First-principles data

formula	functional	E − E_start [eV]
Si: silicon with 2 C and 1 O added, and 1 Si removed, structure 19d19f	r2SCAN meta-GGA	-1.50